First-principles data

Calculations on triclinic MoW5Fe2S8 [P1, triclinic] with HSE06 (remark: doubtful: the cells may be in different spin or electronic states, so their differences needn't come from the stated change) yield a computed band gap of 0.8 eV. With sX-LDA, we obtain for a (100)-oriented monoclinic CsCdInP2 surface [C2/m, monoclinic] (slab thickness = 6.8 Å) a computed band gap of 1.1 eV. Calculations on a (0001)-oriented rhombohedral ScFe6Ge4 surface [R-3m, rhombohedral] (slab thickness = 13.1 Å) with r2SCAN (remark: not the ground state) yield a surface formation energy of 1.6 J/m^2. Calculations on Sb substituting for P in Ti4CP2N [P-3m1] (1 in 8) with r2SCAN+SOC yield a substitutional energy of 2.4 eV. With HSE06, we obtain for a 2D sheet of Hf5S8Se2 a computed largest spacing between adjacent energy levels near the Fermi level of 1.880 eV and a computed ε(lowest unoccupied) − ε(highest occupied) of 1.880 eV. With HSE06, we obtain for Ga incorporated on the Mg sublattice (site 1 of 2) in trigonal magnesium orthosilicate [P-3m1, trigonal] (sublattice concentration 1/12) (remark: doubtful: it includes the strain energy of another functional's geometry) a substitutional energy of 4.6 eV. Calculations on tetragonal Nb5Ru3 [P4/mmm, tetragonal] with r2SCAN-L yield a density of states N(E) averaged over approximately EF ± 0.2 eV of 1.169 states/eV per atom. With MACE-MPA-0 (machine-learned potential), we obtain for Ir2AlGaO8 [Imm2] a shear modulus (VRH average) of 74.93 GPa, a Young's modulus (Voigt–Reuss–Hill average) of 198.2 GPa, a maximum zone-centre phonon frequency ω_max of the modelled cell of 656.9 1/cm, a formation energy referenced to the I41md phases of IrGaO4 and IrAlO4 of 0.892 meV per atom, a Poisson's ratio from the Hill-averaged bulk and shear moduli of 0.323 and a polycrystalline longitudinal sound velocity of 5.942 km/s. Calculations on Br incorporated on the Se sublattice (next to 1 Ga and 3 Zn) in monoclinic AgZn2GaSe4 [Pm, monoclinic] (sublattice concentration 1/16) with optB88-vdW (remark: doubtful: it includes the strain energy of another functional's geometry) yield a substitutional energy of 0.4 eV. Calculations on a 2D sheet of monoclinic Sn4GeS4Se6 [Cm, monoclinic] (layer number N = 1) with HISS yield a computed band gap of 1.6 eV. With r2SCAN0, we obtain for a neutral vacant Cl site (site 1 of 2) in rhombohedral LiAgPb2Cl6 [R3, rhombohedral] (40-atom supercell) a computed ε(lowest unoccupied) − ε(highest occupied) of 2.128 eV, a net spin magnetisation per cell of 1 Bohr magnetons and a largest single-site spin moment (m_max) of 0.196 Bohr magnetons. With PBEsol, we obtain for a (001)-oriented monoclinic Pd5AuAl6 surface [P2/m, monoclinic] (slab thickness = 19.5 Å) a density of states N(E) averaged over approximately EF ± 0.2 eV of 0.322 states/eV per atom. Calculations on a neutral Al-on-Au antisite in HfAuAl [F-43m] (48-atom cell) with r2SCAN yield a mean radial shift ⟨Δr⟩ of the defect's first neighbours (negative if inward) of 0.012 Å and a largest atomic shift in the host crystal of 0.025 Å. With r2SCAN, we obtain for Au incorporated on the Hg sublattice in stannite-type Cu2HgSiTe4 (sublattice concentration 1/5) a unit-cell edge length a of 6.124 Å, a ⟨d⟩ from the doped site to its 4 NNs of 2.735 Å and a relative change in volume per atom of -0.947 %. Calculations on a neutral vacant Cu site in tetragonal CsCuF3 [I4/mcm, tetragonal] (30 atoms per supercell, pure elements as reference) with r2SCAN (remark: doubtful) yield a ΔEf of 2.0 eV. Calculations on Sr incorporated on the La sublattice (next to 2 S, 1 Sn and 3 Te) in triclinic La6Sn2Te3S [P-1, triclinic] (sublattice concentration 1/18) with BEEF-vdW (remark: doubtful: it includes the strain energy of another functional's geometry) yield a substitutional energy of -0.1 eV.